{"formula": "beta-Si3N4", "sg": "P63/m", "case": "vacancy of N, charge 0, spin 1/2, on the N site with 3 Si at a mean 1.73 Å, about Cs symmetry, nucleus: N with 3 Si at 1.73 to 1.74 Å, 1.74 Å from the atom with the most spin, mean of 2 alike", "xc": "r2SCAN on HSE06 geometries", "remark": "in a test radical the isotropic part was over 25% off the all-electron value", "¹⁴N isotropic hyperfine coupling constant [MHz]": 19.3, "¹⁴N dipolar HFCC A_dip (A∥ = A_iso + 2A_dip) [MHz]": 2.27}
{"formula": "hexagonal gallium nitride", "case": "Al–N defect pair (Al_Ga–N_i), charge +1, spin 1, about Cs symmetry, nucleus: N with 1 N at 1.26 Å, 1 Al at 1.90 Å and 1 Ga at 1.98 Å, part of the defect, 1.26 Å from the atom with the most spin", "xc": "HSE06", "¹⁴N isotropic hyperfine coupling constant [MHz]": 10.3, "¹⁴N dipolar HFCC A_dip (A∥ = A_iso + 2A_dip) [MHz]": 12.3, "¹⁴N NQCC [MHz]": -0.97, "η_EFG": 0.67, "spin density integrated over the atom's Voronoi cell [electrons]": 0.811, "s-projected spin magnetization within the atom's PAW sphere [electrons]": 0.017}